DFT results

With SevenNet-l3i5 (machine-learned potential), we obtain for hexagonal CuAl₂Si (space group #194) (remark: doubtful: it relaxed to a cell whose proportions differ from the given one's by over 8%) a volume of 15.8 Å³/atom.
With LAK, we obtain for hexagonal TaCuNi (space group #194) a volume of 14.0 Å³/atom.